Computed values

GGA-PBEsol run on ScMnO3 (P63/mmc) finished: formation energy = -2.7 eV/atom
GGA-PBE run on HfTiTa2N4 (P2/m) (remark: doubtful: it includes the strain energy of another functional's geometry) finished: formation energy = -1.3 eV/atom
revTPSS run on MgO4Sn3 (Pm) (remark: doubtful: it includes the strain energy of another functional's geometry) finished: formation energy = -1.5 eV/atom
r²SCAN run on AuCuSn2 (P3m1) finished: formation energy = -0.1 eV/atom
PW91 run on O4SiTi (I-4) finished: formation energy = -2.9 eV/atom
LAK run on CaH12O6I2 (P321) (remark: doubtful: it includes the strain energy of another functional's geometry) finished: formation energy = -1.2 eV/atom
PET-OMat-S (machine-learned potential) run on C4Cs4CuRh (P-3m1) finished: formation energy = 0.2 eV/atom
PBE+D3 run on ordered CuAl0.5Ga0.5O2 (P-31m) (remark: doubtful: it includes the strain energy of another functional's geometry) finished: formation energy = -1.7 eV/atom